Simulation summary

Compound & Case & Theory & Remark & Nuclear quadrupole coupling constant C_Q of ¹⁷O [MHz] & η_Q \\
\hline
amorphous InGaZnO4 with a low mass density of 5.53 g cm⁻³ & O atom (bonded to 1 In, 2 Ga and 1 Zn; to 1 In, 1 Ga and 1 Zn without the defect; 2.29 Å from the defect) at interstitial H (charge -1; as a hydroxyl; nearest metals Ga at 2.4 Å, Zn at 2.5 Å, Ga at 2.7 Å, In at 2.9 Å and Zn at 3.0 Å) & r²SCAN & such values missed their lab check; a learned potential made the glass; metals trap two of the electrons, and in HSE06 such forms are almost never as stable as charge +1; includes a lasting rearrangement of the glass & -4.26 & 0.57 \\